{"compound": "R-niobium pentoxide", "system": "(100) plane strained biaxially by +0.75%", "experiment": "Nb2O5 (α): electron mass 4 m_e (oxygen-deficient, n-type, Seebeck effect)", "method": "PBEsol", "electron band mass [m0]": 0.64}